WC predicts that Ge2N2O [Cc] (+1% uniaxial strain along [010]) has an electron band mass of 0.33 m_e.

r2SCAN+rVV10 gives tetragonal AgInS2 (-2% equibiaxial strain in (110)) an electron band mass of 0.13 m_e.

GFN1-xTB (tight binding) predicts that zinc-blende SiGe (under biaxial strain of +1.5% in the (001) plane, other dimensions fixed) (remark: doubtful: the result may have an error that comes from the set-up or the analysis) has an electron band mass of 0.33 m_e.

PBE+D3(BJ) predicts that W4Se5Te3 [P3m1] (-2.4% equibiaxial strain in (0001)) has an electron band mass of 0.42 m_e.

DFT (PBEsol) gives Mg2HfSnO6 (magnesium hafnium tin oxide) [P4/mmm] an electron band mass of 0.25 m_e.

r2SCAN meta-GGA gives scheelite-type PbWO4 [I41/a] (at 6 GPa) an electron band mass of 0.99 m_e.

DFT (PBEsol) gives Sc2Ti2O7 [C2/m] (+1.5% uniaxial strain along [100], other dimensions held) an electron band mass of 2.73 m_e.

GLLB-SC predicts that CuPt-ordered Ga2PAs [R3m] has an electron band mass of 0.08 m_e.

DFT (PBEsol) gives BaAl2ZrO6 (barium aluminum zirconium oxide) [R32] (remark: doubtful) an electron band mass of 1.09 m_e.

RPBE predicts that Li6NbAsO8 [P2] (uniaxial strain ε = +2% along [010]) has an electron band mass of 1.49 m_e.

GLLB-SC gives BiSeCl [Pnma] (sheared by +3.38% between the [010] and [001] axes) an electron band mass of 0.39 m_e.

mBJ predicts that Zn4GeSiO8 [P3m1] has an electron band mass of 0.41 m_e.

PBE+D3(BJ) predicts that RbAgBrI [R3m] has an electron band mass of 0.27 m_e.

DFT (PBEsol) predicts that Sr2ZrPbO6 [P4/mmm] has an electron band mass of 0.23 m_e.

rev-vdW-DF2 predicts that elpasolite Cs2KYF6 has an electron band mass of 0.46 m_e.

PBEsol+D3 predicts that In2AlN3 [P3m1] (+1% biaxial strain in the (0001) plane) has an electron band mass of 0.08 m_e.